Calculated properties

compound & space group & functional & result \\
\hline
ZnNi$_2$La & R$\bar{3}$m & DFT (r2SCAN) & formation energy -0.4 eV per atom \\
C$_{17}$H$_{11}$NO$_4$ & P$\bar{1}$ & hybrid DFT (HSE06) & theoretical band gap 4.0 eV \\